r²SCAN+SOC predicts that negative charge carriers (e⁻) in orthorhombic BaClO₃V (space group Pnma, no. 62) has a Seebeck coefficient (1e+18 cm⁻³ doping, 600 K) of -727 μV/K, a Seebeck coefficient (1e+19 cm⁻³ doping, 600 K) of -528 μV/K, a Seebeck coefficient (1e+20 cm⁻³ doping, 600 K) of -331 μV/K and a Seebeck coefficient (1e+21 cm⁻³ doping, 600 K) of -137 μV/K.

r²SCAN+SOC predicts that holes in Mg(NO3)2 (space group Pa-3) (remark: The holes are so heavy that they may hop rather than move in bands, which the calculation assumes) has a Seebeck coefficient (1e+18 cm⁻³ doping, 600 K) of 955 μV/K, a Seebeck coefficient (1e+19 cm⁻³ doping, 600 K) of 756 μV/K, a Seebeck coefficient (1e+20 cm⁻³ doping, 600 K) of 558 μV/K and a Seebeck coefficient (1e+21 cm⁻³ doping, 600 K) of 359 μV/K.

r²SCAN+SOC gives negative charge carriers (e⁻) in tetragonal AgCuIn₂Te₄ (space group I-4, no. 82) (remark: The undoped crystal's own electrons and holes change the coefficient by 10 μV/K or more up to 10¹⁸ per cm³ at 600 K and up to 10¹⁸ at 900 K, and the second set's often at heavier doping and lower temperature too. Those values hang on the gap, and on giving electrons and holes the same relaxation time. r2SCAN usually makes a gap too narrow. HSE06 gives these bands a gap of 0.75 eV) a Seebeck coefficient (1e+18 cm⁻³ doping, 600 K) of -210 μV/K, a Seebeck coefficient (1e+19 cm⁻³ doping, 600 K) of -103 μV/K and a Seebeck coefficient (1e+20 cm⁻³ doping, 600 K) of -88 μV/K.

HSE06+SOC predicts that negative charge carriers (e⁻) in tetragonal ordered Hf₀.₅Ti₀.₅O₂ (space group I4₁/a, no. 88) has a Seebeck coefficient (1e+18 cm⁻³ doping, 600 K) of -805 μV/K, a Seebeck coefficient (1e+19 cm⁻³ doping, 600 K) of -607 μV/K, a Seebeck coefficient (1e+20 cm⁻³ doping, 600 K) of -408 μV/K and a Seebeck coefficient (1e+21 cm⁻³ doping, 600 K) of -212 μV/K.

HSE06+SOC predicts that p-type carriers in tetragonal F₄Sn (space group I4/mmm, no. 139) has a Seebeck coefficient (1e+18 cm⁻³ doping, 600 K) of 880 μV/K, a Seebeck coefficient (1e+19 cm⁻³ doping, 600 K) of 681 μV/K, a Seebeck coefficient (1e+20 cm⁻³ doping, 600 K) of 483 μV/K and a Seebeck coefficient (1e+21 cm⁻³ doping, 600 K) of 289 μV/K.

HSE06+SOC predicts that electrons in BeCdSn2As4 (space group I-42m) has a Seebeck coefficient (1e+18 cm⁻³ doping, 600 K) of -417 μV/K, a Seebeck coefficient (1e+19 cm⁻³ doping, 600 K) of -228 μV/K and a Seebeck coefficient (1e+20 cm⁻³ doping, 600 K) of -84 μV/K.

r²SCAN+SOC predicts that p-type carriers in marcasite-type FeSe₂ (space group Pnnm, no. 58) (remark: The undoped crystal's own electrons and holes change the coefficient by 10 μV/K or more up to 10¹⁸ per cm³ at 600 K and up to 10¹⁹ at 900 K, and the second set's often at heavier doping and lower temperature too. Those values hang on the gap, and on giving electrons and holes the same relaxation time. r2SCAN usually makes a gap too narrow) has a Seebeck coefficient (1e+18 cm⁻³ doping, 600 K) of 644 μV/K, a Seebeck coefficient (1e+19 cm⁻³ doping, 600 K) of 474 μV/K, a Seebeck coefficient (1e+20 cm⁻³ doping, 600 K) of 287 μV/K and a Seebeck coefficient (1e+21 cm⁻³ doping, 600 K) of 158 μV/K.

HSE06+SOC predicts that p-type carriers in tetragonal BeMgO₄Zn₂ (space group I-42m, no. 121) has a Seebeck coefficient (1e+18 cm⁻³ doping, 600 K) of 760 μV/K, a Seebeck coefficient (1e+19 cm⁻³ doping, 600 K) of 562 μV/K, a Seebeck coefficient (1e+20 cm⁻³ doping, 600 K) of 366 μV/K and a Seebeck coefficient (1e+21 cm⁻³ doping, 600 K) of 190 μV/K.

r²SCAN+SOC gives negative charge carriers (e⁻) in hexagonal AgBiSSe (space group P6₃mc, no. 186) (remark: The undoped crystal's own electrons and holes change the coefficient by 10 μV/K or more up to 10¹⁸ per cm³ at 600 K and up to 10¹⁹ at 900 K, and the second set's often at heavier doping and lower temperature too. Those values hang on the gap, and on giving electrons and holes the same relaxation time. r2SCAN usually makes a gap too narrow. HSE06 gives these bands a gap of 0.85 eV) a Seebeck coefficient (1e+18 cm⁻³ doping, 600 K) of -422 μV/K, a Seebeck coefficient (1e+19 cm⁻³ doping, 600 K) of -265 μV/K, a Seebeck coefficient (1e+20 cm⁻³ doping, 600 K) of -112 μV/K and a Seebeck coefficient (1e+21 cm⁻³ doping, 600 K) of -43 μV/K.

HSE06+SOC predicts that negative charge carriers (e⁻) in monoclinic Ni₃O₈Zn₂ (space group C2/m, no. 12) has a Seebeck coefficient (1e+18 cm⁻³ doping, 600 K) of -740 μV/K, a Seebeck coefficient (1e+19 cm⁻³ doping, 600 K) of -542 μV/K, a Seebeck coefficient (1e+20 cm⁻³ doping, 600 K) of -347 μV/K and a Seebeck coefficient (1e+21 cm⁻³ doping, 600 K) of -171 μV/K.

r²SCAN+SOC predicts that holes in La3Y13O24 (space group C2) has a Seebeck coefficient (1e+18 cm⁻³ doping, 600 K) of 727 μV/K, a Seebeck coefficient (1e+19 cm⁻³ doping, 600 K) of 528 μV/K, a Seebeck coefficient (1e+20 cm⁻³ doping, 600 K) of 330 μV/K and a Seebeck coefficient (1e+21 cm⁻³ doping, 600 K) of 132 μV/K.

HSE06+SOC gives p-type carriers in alpha-O₃SiSr (space group C2/c, no. 15) (remark: The holes are so heavy that they may hop rather than move in bands, which the calculation assumes) a Seebeck coefficient (1e+18 cm⁻³ doping, 600 K) of 812 μV/K, a Seebeck coefficient (1e+19 cm⁻³ doping, 600 K) of 614 μV/K, a Seebeck coefficient (1e+20 cm⁻³ doping, 600 K) of 416 μV/K and a Seebeck coefficient (1e+21 cm⁻³ doping, 600 K) of 217 μV/K.

HSE06+SOC predicts that p-type carriers in orthorhombic As₄Sr₃ (space group Fdd2, no. 43) has a Seebeck coefficient (1e+18 cm⁻³ doping, 600 K) of 686 μV/K, a Seebeck coefficient (1e+19 cm⁻³ doping, 600 K) of 488 μV/K, a Seebeck coefficient (1e+20 cm⁻³ doping, 600 K) of 291 μV/K and a Seebeck coefficient (1e+21 cm⁻³ doping, 600 K) of 111 μV/K.

r²SCAN+SOC predicts that electrons in CuZnGaSe3 (space group Cm) (remark: The undoped crystal's own electrons and holes change the coefficient by 10 μV/K or more up to 10¹⁸ per cm³ at 600 K and up to 10¹⁸ at 900 K, and the second set's often at heavier doping and lower temperature too. Those values hang on the gap, and on giving electrons and holes the same relaxation time. r2SCAN usually makes a gap too narrow. HSE06 gives these bands a gap of 1.17 eV) has a Seebeck coefficient (1e+18 cm⁻³ doping, 600 K) of -271 μV/K, a Seebeck coefficient (1e+19 cm⁻³ doping, 600 K) of -128 μV/K and a Seebeck coefficient (1e+20 cm⁻³ doping, 600 K) of -67 μV/K.

HSE06+SOC gives holes in LiNO3·3H2O (space group Cmcm) (remark: The holes are so heavy that they may hop rather than move in bands, which the calculation assumes) a Seebeck coefficient (1e+18 cm⁻³ doping, 600 K) of 813 μV/K, a Seebeck coefficient (1e+19 cm⁻³ doping, 600 K) of 615 μV/K, a Seebeck coefficient (1e+20 cm⁻³ doping, 600 K) of 416 μV/K and a Seebeck coefficient (1e+21 cm⁻³ doping, 600 K) of 215 μV/K.

HSE06+SOC predicts that p-type carriers in tetragonal ordered Hf₀.₅Zr₀.₅O₂ (space group P-4m2, no. 115) has a Seebeck coefficient (1e+18 cm⁻³ doping, 600 K) of 860 μV/K, a Seebeck coefficient (1e+19 cm⁻³ doping, 600 K) of 662 μV/K, a Seebeck coefficient (1e+20 cm⁻³ doping, 600 K) of 464 μV/K and a Seebeck coefficient (1e+21 cm⁻³ doping, 600 K) of 270 μV/K.

r²SCAN+SOC gives negative charge carriers (e⁻) in tetragonal CuIn₂PSe₂ (space group I-4m2, no. 119) (remark: The undoped crystal's own electrons and holes change the coefficient by 10 μV/K or more up to 10¹⁸ per cm³ at 600 K and up to 10¹⁹ at 900 K, and the second set's often at heavier doping and lower temperature too. Those values hang on the gap, and on giving electrons and holes the same relaxation time. r2SCAN usually makes a gap too narrow. HSE06 gives these bands a gap of 0.77 eV) a Seebeck coefficient (1e+18 cm⁻³ doping, 600 K) of -110 μV/K and a Seebeck coefficient (1e+19 cm⁻³ doping, 600 K) of -94 μV/K.

HSE06+SOC gives negative charge carriers (e⁻) in post-aragonite CO₃Sr a Seebeck coefficient (1e+18 cm⁻³ doping, 600 K) of -842 μV/K, a Seebeck coefficient (1e+19 cm⁻³ doping, 600 K) of -644 μV/K, a Seebeck coefficient (1e+20 cm⁻³ doping, 600 K) of -446 μV/K and a Seebeck coefficient (1e+21 cm⁻³ doping, 600 K) of -248 μV/K.

r²SCAN+SOC predicts that p-type carriers in triclinic Ca₅Mo₂N₇ (space group P-1, no. 2) (remark: The undoped crystal's own electrons and holes change the coefficient by 10 μV/K or more up to 10¹⁸ per cm³ at 900 K, and the second set's often at heavier doping and lower temperature too. Those values hang on the gap, and on giving electrons and holes the same relaxation time. r2SCAN usually makes a gap too narrow. HSE06 gives these bands a gap of 2.20 eV; The holes are so heavy that they may hop rather than move in bands, which the calculation assumes) has a Seebeck coefficient (1e+18 cm⁻³ doping, 600 K) of 706 μV/K, a Seebeck coefficient (1e+19 cm⁻³ doping, 600 K) of 507 μV/K, a Seebeck coefficient (1e+20 cm⁻³ doping, 600 K) of 307 μV/K and a Seebeck coefficient (1e+21 cm⁻³ doping, 600 K) of 94 μV/K.

HSE06+SOC predicts that p-type carriers in rhombohedral In₂MgS₂Se₂ (space group R-3m, no. 166) has a Seebeck coefficient (1e+18 cm⁻³ doping, 600 K) of 764 μV/K, a Seebeck coefficient (1e+19 cm⁻³ doping, 600 K) of 566 μV/K, a Seebeck coefficient (1e+20 cm⁻³ doping, 600 K) of 368 μV/K and a Seebeck coefficient (1e+21 cm⁻³ doping, 600 K) of 176 μV/K.

HSE06+SOC predicts that negative charge carriers (e⁻) in orthorhombic perovskite CdF₃K has a Seebeck coefficient (1e+18 cm⁻³ doping, 600 K) of -492 μV/K, a Seebeck coefficient (1e+19 cm⁻³ doping, 600 K) of -297 μV/K and a Seebeck coefficient (1e+20 cm⁻³ doping, 600 K) of -122 μV/K.

r²SCAN+SOC gives holes in Cu2HgGeTe3S (space group Cm) (remark: The undoped crystal's own electrons and holes change the coefficient by 10 μV/K or more up to 10²⁰ per cm³ at 300 K, up to 10²⁰ at 600 K and up to 10²⁰ at 900 K, and the second set's often at heavier doping and lower temperature too. Those values, of which some even have their sign reversed, hang on the overlap, and on giving electrons and holes the same relaxation time. r2SCAN can close a real gap. HSE06 gives these bands a gap of 0.27 eV) a Seebeck coefficient (1e+18 cm⁻³ doping, 600 K) of -6 μV/K, a Seebeck coefficient (1e+19 cm⁻³ doping, 600 K) of 6 μV/K, a Seebeck coefficient (1e+20 cm⁻³ doping, 600 K) of 84 μV/K and a Seebeck coefficient (1e+21 cm⁻³ doping, 600 K) of 84 μV/K.

HSE06+SOC predicts that electrons in BaSrCr2O8 (space group R-3) (remark: The electrons are so heavy that they may hop rather than move in bands, which the calculation assumes) has a Seebeck coefficient (1e+18 cm⁻³ doping, 600 K) of -874 μV/K, a Seebeck coefficient (1e+19 cm⁻³ doping, 600 K) of -675 μV/K, a Seebeck coefficient (1e+20 cm⁻³ doping, 600 K) of -477 μV/K and a Seebeck coefficient (1e+21 cm⁻³ doping, 600 K) of -278 μV/K.

r²SCAN+SOC predicts that p-type carriers in cubic InLiO₈Rh₄ (space group F-43m, no. 216) (remark: The undoped crystal's own electrons and holes change the coefficient by 10 μV/K or more up to 10¹⁸ per cm³ at 600 K and up to 10²⁰ at 900 K, and the second set's often at heavier doping and lower temperature too. Those values, of which some even have their sign reversed, hang on the gap, and on giving electrons and holes the same relaxation time. r2SCAN usually makes a gap too narrow. HSE06 gives these bands a gap of 2.36 eV) has a Seebeck coefficient (1e+18 cm⁻³ doping, 600 K) of 794 μV/K, a Seebeck coefficient (1e+19 cm⁻³ doping, 600 K) of 660 μV/K, a Seebeck coefficient (1e+20 cm⁻³ doping, 600 K) of 463 μV/K and a Seebeck coefficient (1e+21 cm⁻³ doping, 600 K) of 267 μV/K.

r²SCAN+SOC predicts that negative charge carriers (e⁻) in orthorhombic NiSiZr (space group Pnma, no. 62) (remark: The undoped crystal's own electrons and holes change the coefficient by 10 μV/K or more up to 10²¹ per cm³ at 300 K, up to 10²¹ at 600 K and up to 10²¹ at 900 K, and the second set's often at heavier doping and lower temperature too. Those values hang on the overlap, and on giving electrons and holes the same relaxation time. HSE06 gives these bands no gap) has a Seebeck coefficient (1e+18 cm⁻³ doping, 600 K) of -54 μV/K, a Seebeck coefficient (1e+19 cm⁻³ doping, 600 K) of -54 μV/K, a Seebeck coefficient (1e+20 cm⁻³ doping, 600 K) of -60 μV/K and a Seebeck coefficient (1e+21 cm⁻³ doping, 600 K) of -83 μV/K.

HSE06+SOC predicts that p-type carriers in trigonal I₇Nb₃Te (space group P3m1, no. 156) has a Seebeck coefficient (1e+18 cm⁻³ doping, 600 K) of 686 μV/K, a Seebeck coefficient (1e+19 cm⁻³ doping, 600 K) of 488 μV/K, a Seebeck coefficient (1e+20 cm⁻³ doping, 600 K) of 298 μV/K and a Seebeck coefficient (1e+21 cm⁻³ doping, 600 K) of 137 μV/K.

HSE06+SOC gives negative charge carriers (e⁻) in orthorhombic BrIn₅S₅ (space group Pmn2₁, no. 31) a Seebeck coefficient (1e+18 cm⁻³ doping, 600 K) of -596 μV/K, a Seebeck coefficient (1e+19 cm⁻³ doping, 600 K) of -398 μV/K, a Seebeck coefficient (1e+20 cm⁻³ doping, 600 K) of -204 μV/K and a Seebeck coefficient (1e+21 cm⁻³ doping, 600 K) of -46 μV/K.

r²SCAN+SOC predicts that negative charge carriers (e⁻) in monoclinic BiO₉Ta₃ (space group P2₁/m, no. 11) has a Seebeck coefficient (1e+18 cm⁻³ doping, 600 K) of -750 μV/K, a Seebeck coefficient (1e+19 cm⁻³ doping, 600 K) of -552 μV/K, a Seebeck coefficient (1e+20 cm⁻³ doping, 600 K) of -355 μV/K and a Seebeck coefficient (1e+21 cm⁻³ doping, 600 K) of -168 μV/K.

HSE06+SOC predicts that p-type carriers in monoclinic Cl₆K₂Te (space group P2₁/c, no. 14) has a Seebeck coefficient (1e+18 cm⁻³ doping, 600 K) of 741 μV/K, a Seebeck coefficient (1e+19 cm⁻³ doping, 600 K) of 542 μV/K, a Seebeck coefficient (1e+20 cm⁻³ doping, 600 K) of 345 μV/K and a Seebeck coefficient (1e+21 cm⁻³ doping, 600 K) of 151 μV/K.

HSE06+SOC predicts that negative charge carriers (e⁻) in tetragonal F₄PbPd (space group I4/mcm, no. 140) has a Seebeck coefficient (1e+18 cm⁻³ doping, 600 K) of -598 μV/K, a Seebeck coefficient (1e+19 cm⁻³ doping, 600 K) of -401 μV/K, a Seebeck coefficient (1e+20 cm⁻³ doping, 600 K) of -213 μV/K and a Seebeck coefficient (1e+21 cm⁻³ doping, 600 K) of -88 μV/K.

r²SCAN+SOC gives p-type carriers in monoclinic SiTe₂ (space group P2₁/c, no. 14) (remark: The undoped crystal's own electrons and holes change the coefficient by 10 μV/K or more up to 10¹⁸ per cm³ at 900 K, and the second set's often at heavier doping and lower temperature too. Those values hang on the gap, and on giving electrons and holes the same relaxation time. r2SCAN usually makes a gap too narrow. HSE06 gives these bands a gap of 1.17 eV) a Seebeck coefficient (1e+18 cm⁻³ doping, 600 K) of 551 μV/K, a Seebeck coefficient (1e+19 cm⁻³ doping, 600 K) of 358 μV/K, a Seebeck coefficient (1e+20 cm⁻³ doping, 600 K) of 197 μV/K and a Seebeck coefficient (1e+21 cm⁻³ doping, 600 K) of 101 μV/K.

r²SCAN+SOC predicts that negative charge carriers (e⁻) in monoclinic CaGeSe₂ (space group Pm, no. 6) (remark: The undoped crystal's own electrons and holes change the coefficient by 10 μV/K or more up to 10¹⁸ per cm³ at 900 K, and the second set's often at heavier doping and lower temperature too. Those values hang on the gap, and on giving electrons and holes the same relaxation time. r2SCAN usually makes a gap too narrow. HSE06 gives these bands a gap of 1.05 eV) has a Seebeck coefficient (1e+18 cm⁻³ doping, 600 K) of -480 μV/K, a Seebeck coefficient (1e+19 cm⁻³ doping, 600 K) of -288 μV/K and a Seebeck coefficient (1e+20 cm⁻³ doping, 600 K) of -127 μV/K.